Q: What does r2SCAN meta-GGA give for an In atom (bonded to 5 O; 3.07 Å from the defect) at an O vacancy holding one H (charge -1; as H on metal; the missing O was bonded to 3 In and 1 Ga; nearest metals Ga at 2.0 Å, In at 2.2 Å, In at 2.3 Å, In at 2.7 Å and In at 3.0 Å) in reduced-density amorphous InGaZnO$_4$ (ρ = 5.53 g cm⁻³) (remark: such values missed their lab check, which had only other elements; a learned potential made the glass; metals trap two of the electrons, and in HSE06 such forms are almost never as stable as charge +1)?
A: The ¹¹⁵In C_Q is -294 MHz and the asymmetry parameter η of the electric field gradient tensor is 0.89.

Q: What does r2SCAN meta-GGA give for an In atom (bonded to 6 O; 3.84 Å from the defect) at an O vacancy holding one H (charge -1; as H on metal; the missing O was bonded to 4 In; nearest metals In at 2.2 Å, In at 2.2 Å, In at 2.2 Å, In at 2.3 Å and In at 3.6 Å) in amorphous In-Ga-Zn oxide (In:Ga:Zn = 10:1:1) (remark: such values missed their lab check, which had only other elements; a learned potential made the glass; it may ionize in a larger cell; metals trap two of the electrons, and in HSE06 such forms are almost never as stable as charge +1)?
A: The ¹¹⁵In C_Q is 157 MHz and the asymmetry parameter η of the electric field gradient tensor is 0.68.

Q: What does r2SCAN meta-GGA give for an In atom (bonded to 5 O; to 6 O without the defect; 3.99 Å from the defect) at an O vacancy (charge +2; the missing O was bonded to 3 In; nearest metals In at 2.1 Å, In at 2.5 Å, In at 3.3 Å, In at 3.4 Å and In at 3.5 Å) in non-crystalline In$_2$O$_3$ (remark: such values missed their lab check, which had only other elements; a learned potential made the glass; includes a lasting rearrangement of the glass)?
A: The ¹¹⁵In C_Q is 98 MHz and the asymmetry parameter η of the electric field gradient tensor is 0.25.

Task: estimate the LAK on r²SCAN geometries result for an In atom (bonded to 6 O; 3.79 Å from the defect) at an O vacancy holding two H (charge 0; as two H on metals; the missing O was bonded to 2 Ga and 1 Zn; nearest metals Ga at 1.9 Å, Zn at 1.9 Å, Ga at 2.2 Å, Ga at 2.8 Å and In at 3.6 Å) in amorphous In-Ga-Zn-O (In:Ga:Zn = 2:1:1) (remark: such values missed their lab check, which had only other elements; a learned potential made the glass; includes a lasting rearrangement of the glass; the sign means little, as η is near 1).
Answer: ¹¹⁵In C_Q -118 MHz